Calculated properties

| crystal | symmetry | system | functional | remark | result |
|---|---|---|---|---|---|
| amorphous Al2O3 with 7.2 OH per nm² | - | reaction O-H* + Mo(NtBu)2(NMe2)2 → O-Mo(NtBu)2(NMe2)* + HNMe2 (Mo(NtBu)2(NMe2)2 = bis(tert-butylimido)bis(dimethylamido)molybdenum) at a full inhibitor layer of bis(dimethylamino)dimethylsilane (bound by SiMe2(NMe2)2 + H* → SiC4H12N* + C2H7N; 1.8 per nm²), 1.11 nm² cell, gas at 10 Pa | transition-state theory on optB88-vdW//r2SCAN+rVV10 | not checked against measurements; an unconfirmed saddle; crowded by its periodic images; one patch of a glass that a learned potential made; the separated products may be too high; the slab has a lower form; with estimated vibrations | log10(r_net / s⁻¹) per site at 150 °C, competing reactions neglected -9.8; log10(r_net / s⁻¹) per site at 250 °C, competing reactions neglected -9.2; log10(r_net / s⁻¹) per site at 350 °C, competing reactions neglected -8.7 |
| clean amorphous InGaZnO4 surface | - | reacted Si(OEt)4 (split into C6H15O3Si (on O and Zn) and C2H5O (on Zn)), coverage 0.86 × 10¹⁴ cm⁻² | r2SCAN on r2SCAN+rVV10 geometries | one small patch, and a learned potential made the glass; other products may be lower | adsorbate-induced VL shift vs. the surface before adsorption -1.07 eV |
| ZB gallium monoarsenide | - | hydrogen interstitial, q = +1 | DFT-r2SCAN | rough, as an atom is too loosely held to be harmonic | spring constant for stretching between hydrogen and the closest arsenic atom 13.1 eV/Å²; spring constant for stretching between hydrogen and the closest gallium atom 1.0 eV/Å²; H–Ga stretching force constant for the 2nd to 4th nearest Ga atoms 0.1 eV/Å²; H–As stretching force constant for the 2nd to 4th nearest As atoms 0.5 eV/Å² |
| m-hafnium(IV) oxide | - | tungsten replacing hafnium, charge -2, spin 1, about C1 symmetry, nucleus: W with 6 O at 2.03 to 2.36 Å, part of the defect and with the most spin | DFT-HSE06 | transition-metal guests' couplings missed their lab check; this charge is never the stable one; much of the isotropic part may be the PAW potential's error; the PAW potential made test molecules' isotropic parts too large; the orbital term is left out, and may be large; the isotropic part lacks core polarization; in a test radical the isotropic part was over 25% off the all-electron value | ¹⁸³W hyperfine tensor principal value of smallest magnitude -142 MHz; intermediate-magnitude principal value of A(¹⁸³W) -162 MHz; ¹⁸³W principal hyperfine coupling constant of largest magnitude -164 MHz |
| near-interface N dangling bond back-bonded to two Si for Si3N4 on Si(001) | - | 3.0 Å into the amorphous Si3N4 from interface 1, total charge 0, reaction: N• + H2 → N-H + H | DFT-HSE06 | one path at one site in one model; the released atom ends up bonded, not free; an end point may not be fully relaxed; more than one step, with one saddle converged; not checked against measurements | transition-state energy relative to the isolated neutral dangling bond and gas-phase H2 0.67 eV |
| pristine Co(0001) | - | reaction CoCp2 → C10H9Co* + H* (by C-H scission; CoCp2 = bis(cyclopentadienyl)cobalt) at a full inhibitor layer of (dimethylamino)trimethylsilane (bound by SiMe3(NMe2) → SiC5H14N* + ½ H2; 2.0 per nm²), less one molecule per cell,, surface cell area 1.47 nm², p = 10 Pa | transition-state theory on rev-vdW-DF2//r2SCAN+rVV10 | not checked against measurements; assumes that the H is carried off; its electronic state is in doubt; with estimated vibrations | log10(r_net / s⁻¹) per site at 150 °C, competing reactions neglected 4.3; log10(r_net / s⁻¹) per site at 250 °C, competing reactions neglected 4.2; log10(r_net / s⁻¹) per site at 350 °C, competing reactions neglected 4.2 |
| rutile SnO2 | P42/mnm | Pt on Sn's site, charge 0, atom: O with 1 Pt at 2.03 Å and 2 Sn at 2.07 Å, 2.0 Å from the defect | PBEsol ΔSCF on r2SCAN geometries | such values missed their lab check | O 1s XPS chemical shift relative to the defect-free host 0.14 eV |
| gas-phase dissociative ionization e⁻ + GaHMeCl → GaMeCl⁺ + H + 2 e⁻ | - | - | r2SCAN-D4//ωB97X-D3(BJ) | not checked against measurements | thermochemical threshold at 0 K 10.29 eV |
| amorphous MoO3 with 4.1 OH/nm² (model of the native oxide on Mo) | - | reaction O-H* + MoO2Br2 → O-MoO2Br* + HBr, surface cell area 1.46 nm², p = 10 Pa | transition-state theory on ωB97M-V//r2SCAN+rVV10 | r2SCAN+rVV10 missed its lab check on sticking probabilities; an upper limit; from a constrained structure, not a true saddle; one patch of a glass that a learned potential made; with estimated vibrations | Arrhenius parameter E_a for the rate constant from the adsorbed state at 250 °C 1.01 eV; log10[k(250 °C)/s⁻¹] for the adsorbed precursor state reacting 3.0; base-10 logarithm of the reactive sticking coefficient, 250 °C -9.0 |
| bare AlN(10-10) | - | C atom (bonded to O, and to Al of the surface) of intact adsorbed CO, coverage 1.08 per nm² | PBEsol ΔSCF on r2SCAN+rVV10 geometries | its lab check passed, but had no case like this; less sure, as electrons probably drifted into a level that the hole pulls down | C 1s core-electron binding energy (CEBE) from the adsorbate-free substrate's vacuum level on a scale anchored to one measured line 292.75 eV |
| gaseous W(C12H10N3)2(NtBu)2 (C12H10N3 has SMILES c1ccc(N=N[N-]c2ccccc2)cc1) | - | from the crystal with space group P-1, 2 formula units per primitive cell | r2SCAN on an unrelaxed geometry taken from a crystal | - | energy of the S = 1 state relative to the S = 0 state 195 kJ/mol |
| He + Te system (two neutral atoms in free space) | - | lowest electronic state found, positive when Te carries the partial positive charge | scalar-relativistic r2SCAN | - | dipole moment μ at an interatomic distance of 0.1 Å -0.07 D; dipole moment μ at an interatomic distance of 0.125 Å -0.09 D; dipole moment μ at an interatomic distance of 0.15 Å -0.09 D; dipole moment μ at an interatomic distance of 0.2 Å -0.07 D; dipole moment μ at an interatomic distance of 0.25 Å -0.12 D; dipole moment μ at an interatomic distance of 0.3 Å -0.16 D |
| the reaction SiF3N(CH3)2* → SiF2N(CH3)2* + F* on Si-terminated NiSi2(111) | - | - | optB88-vdW//rev-vdW-DF2 | not checked against measurements | Δ_rE for separately adsorbed species -0.42 eV |
| decomposition of C2H4* into CH2CH* and H* over the Mo/Si-terminated (110) facet of MoSi2 in its tetragonal phase | - | - | r2SCAN+rVV10//rev-vdW-DF2 | not checked against measurements | Δ_rE for separately adsorbed species 0.38 eV |
| beta-gallium sesquioxide | C2/m | arsenic replacing oxygen, O site with 3 Ga ligands, mean bond length 1.91 Å, net spin moment 0 μB when the charge is +1 and 1 μB when it is 0, metastable geometry at charge +1 | HISS | a lower electronic state was found; one charge is never the lowest (negative U); one vibration describes it poorly; from an extrapolated curve; such barriers missed their lab check, and real ones can be far lower | classical barrier to electron trapping by the defect in charge state +1, from configuration-coordinate curves 0.08 eV; electron capture barrier from Marcus theory (initial charge state +1) 0.01 eV |
| Nb-site W in amorphous NbN | - | averaged over the different sites | DFT-r2SCAN | not checked against measurements; a learned potential made the glass | energy of substitution with W and Nb chemical potentials taken from the bulk elements 1.79 eV |